Calculated properties

compound, symmetry, case, theory, remark, result
bare Si(111) reconstructed 2×2 with adatoms and rest atoms, -, "surface Si atom (bonded to 3 Si, and to C of the adsorbate; 1.3 Å below the adsorbate-free surface's top heavy atom) beside reacted CO (inserted into a surface Si-Si bond), adsorbed at an areal density of 0.65/nm²", r2SCAN on r2SCAN+rVV10 geometries, the real surface's full reconstruction is left out; other products may be lower, "Bader charge of Si (ground state) 0.52 e; Bader charge of Si (with the core hole, counting its charge) -0.74 e"
dimerized Ge(100)-(2×1) slab with one Ge–SH and one Ge–H bond per dimer (all Ge–SH on the same side of the row), -, "band of the Ge-S stretch of SH bonded to Ge (mixed with the Ge-S stretch of S bonded to Ge and Si; 2 modes per cell) at the reacting site after the step S-H* + SiMe3(NMe2) → S-SiMe3* + HNMe2, cell area 1.3 nm²", r2SCAN+rVV10, not checked against measurements; the product may have lower forms, "infrared intensity (per cell, field normal to the surface) 10 km/mol"
amorphous In-Ga-Zn oxide (In:Ga:Zn = 1:3:6), -, "Ga atom (bonded to 4 O; 2.60 Å from the defect) at interstitial H (charge -1; as a hydroxyl; nearest metals Zn at 2.3 Å, Zn at 2.4 Å, Ga at 2.6 Å, Zn at 2.6 Å and In at 3.0 Å)", HSE06 on r2SCAN geometries, "such values missed their lab check; a learned potential made the glass; metals trap two of the electrons, and in HSE06 such forms are almost never as stable as charge +1; includes a lasting rearrangement of the glass", quadrupole coupling C_Q of ⁷¹Ga 14.4 MHz
polar orthorhombic (Pca21) Hf₀.₅Zr₀.₅O₂ with La on 12.5% of the cation sites and compensating vacancies on 3.12% of the O sites, -, "0% biaxial strain relative to the polar phase's (111) plane, lowest-energy orientation for this phase, one Hf₁₄Zr₁₄La₄O₆₂ SQS cell", LDA, not checked against measurements, energy relative to the polar Pca21 film 0.0 meV per formula unit
amorphous indium gallium zinc oxide with an atomic ratio of In:Ga:Zn = 2:1:1, -, "O atom (bonded to 3 In; 2.63 Å from the defect) at an O vacancy holding one H (charge -1; as H on metal; the missing O was bonded to 1 In, 1 Ga and 1 Zn; nearest metals Ga at 1.5 Å, In at 1.8 Å, Zn at 2.1 Å, In at 3.6 Å and In at 3.6 Å)", r²SCAN, "such values missed their lab check; a learned potential made the glass; it may ionize in a larger cell; metals trap two of the electrons, and in HSE06 such forms are almost never as stable as charge +1", quadrupole coupling C_Q of ¹⁷O 3.81 MHz; field-gradient asymmetry η 0.60
"thermal ALD of Rh on Rh(100) from [RhCl(CO)2]2, then O2, then H2", -, "doses: 10 Pa for 2 s then 100 Pa for 10 s then 100 Pa for 10 s, with 5 s purges", a mean-field microkinetic model on optB88-vdW//rev-vdW-DF2 (worse than guessing on published processes), "this model missed its lab check; the model has no sink for the precursor's carbon, so any that stays limits growth; saturation is unsure, as dense layers rebuild the surface; unlimited, CVD-like growth from an endless supply of gas", net Rh growth per cycle (300 °C) 70 atoms/nm²; net Rh growth per cycle (400 °C) 1900 atoms/nm²
GaAlSb2, P-4m2, "Cd on Ga's site, an ordered alloy", DD-RSH-CAM, -, "distance from the Cd atom to its nearest neighbour, Sb (charge 0) 2.76 Å; displacement of the Cd atom from the lattice site (charge 0) 0.01 Å; distance from the Cd atom to its nearest neighbour, Sb (charge -1) 2.77 Å; displacement of the Cd atom from the lattice site (charge -1) 0.01 Å"
BN, F4̄3m, "complex of a C-on-B substitution and H at an interstitial site (C_B–Hᵢ), charge +1, spin 1/2, about C3v symmetry, nucleus: N with 1 H at 1.04 Å and 3 B at 1.53 Å, 2.31 Å from the atom with the most spin", r2SCAN on HSE06 geometries, -, quadrupole coupling eQVzz/h of ¹⁴N 0.81 MHz; net spin on the atom (in its Voronoi cell) 0.195 electrons
low-density amorphous InGaZnO₄ (4.75 g/cm³), -, "O atom (bonded to 2 In and 2 Zn; 3.93 Å from the defect) at an O vacancy (charge +2; the missing O was bonded to 2 In and 1 Ga; nearest metals Ga at 2.1 Å, In at 2.3 Å, In at 3.2 Å, In at 3.2 Å and Zn at 4.0 Å)", LAK on r2SCAN geometries, such values missed their lab check; a learned potential made the glass; includes a lasting rearrangement of the glass, quadrupole coupling C_Q of ¹⁷O 2.02 MHz
zinc-blende ZnS, F4̄3m, "complex of a vacant S site and H at an interstitial site (Va_S–Hᵢ), charge state +1, C_2v symmetry", HSE06 at r2SCAN's lattice, -, "mean distance from H to 2 Zn neighbours (for the defect's H, 64-site cell, one k-point) 1.797 Å"
α-Al₂O₃, -, "complex of a Ca-on-Al substitution and a Si-on-Al substitution (Ca_Al–Si_Al), charge +1, spin 1/2, about C1 symmetry, nucleus: Al with 6 O at 1.85 to 1.99 Å, 1.87 Å from the atom with the most spin", r2SCAN on HSE06 geometries, the isotropic part lacks core polarization, isotropic ²⁷Al hyperfine coupling a -11.6 MHz; axial ²⁷Al hyperfine coupling b (A∥ = a + 2b) 0.65 MHz
SiC, F-43m, "O on C's site at the intrinsic stacking fault on (111), charge 0", r2SCAN (VASP), the charge may not stay on the guest, relaxation volume (far from the fault) 0.3 Å³